Simulation summary

[rVV10] TiMo3S4Te4 (P3m1, #156): density of states within about 0.4 eV of the Fermi energy = 0.347 states/eV per atom